DFT results

According to r²SCAN+rVV10, perovskite BaZrO3 with 1 Zn for Zr and 2 Ta for Zr in 8 formula units (lowest arrangement found, stress-free, space group P4/mmm, pseudocubic axes a ≤ b ≤ c) (remark: not checked against measurements; its symmetry isn't settled) has a length of lattice vector a of 4.136 angstrom, a b-axis lattice constant of 4.167 angstrom, a unit cell parameter c of 4.167 angstrom, a V/Z of 71.81 Å^3 and a mean octahedron–anion–octahedron bond angle of 180.0 degrees. At the r²SCAN+rVV10 level, K/Ta co-doped perovskite BaTiO3 (1 K_Ba + 1 Ta_Ti per 8 f.u.) (solid solution modeled by a single SQS, zero applied stress, Cm space group, a ≤ b ≤ c in pseudocubic notation) (remark: not checked against measurements) shows a length of lattice vector a of 4.005 angstrom, a b-axis lattice constant of 4.005 angstrom, a unit cell parameter c of 4.009 angstrom, a V/Z of 64.30 Å^3, a mean octahedron–anion–octahedron bond angle of 172.9 degrees and a largest departure of a unit-cell angle from 90° of 0.2 degrees. According to r²SCAN+rVV10, perovskite SrHfO3 with 2 K for Sr and 1 O vacancy in 8 formula units (lowest arrangement found, stress-free, space group Pm, pseudocubic axes a ≤ b ≤ c) (remark: not checked against measurements) has a length of lattice vector a of 4.082 angstrom, a b-axis lattice constant of 4.088 angstrom, a unit cell parameter c of 4.092 angstrom, a V/Z of 68.27 Å^3, a mean octahedron–anion–octahedron bond angle of 162.2 degrees and a largest departure of a unit-cell angle from 90° of 0.1 degrees. According to r2SCAN meta-GGA, layered hexagonal (held flat) Al0.75Sc0.25N with P on 2.08% of the anion sites (no applied stress, one SQS realization with cell contents Al36Sc12PN47) (remark: not checked against measurements) has a unit-cell dimension a of 3.406 angstrom and a c lattice parameter of 4.311 angstrom.